DFT results

Q: What does HSE06 give for the Sn₂HgBi₂(100) surface (space group P4/mbm, tetragonal) (12.9-Å-thick slab) (remark: doubtful: it includes the strain energy of another functional's geometry)?
A: The surface energy is 0.22 J m-2.